Simulation summary

According to HSE06 ΔSCF on r2SCAN+rVV10 geometries, a surface Zn atom (bonded to 4 O, and to O of the adsorbate; 1.2 Å below the adsorbate-free surface's top heavy atom; one of 2 alike) beside intact adsorbed hexafluoroacetylacetone (enol) on hydroxylated wurtzite ZnO(0001) (5.6 bridging OH/nm²) (coverage 0.92 per nm²) (remark: its lab check passed, but had no case like this; the slab has an unscreened polarization field; the slab's own field lowers the top's lines by roughly 0.2 eV against the substrate's; its calibration, in a metal, may not carry over; a bond of the surface opens) has a Zn 2p3/2 core-level binding energy (CLBE, from the surface's pre-adsorption vacuum level, aligned to one measured peak) of 1024.29 eV.